Calculated properties

Within r²SCAN, C at the Σ5 (310)[001] symmetric tilt grain boundary in fcc Rh (substituting for Rh 1.0 Å from the boundary plane, one solute atom per 0.91 nm²) (remark: this method missed its lab check; the solute relaxes over 1 Å off that site) is found to have an impurity segregation energy, bulk Rh interstitial site as zero (negative = exothermic segregation) of 0.03 eV.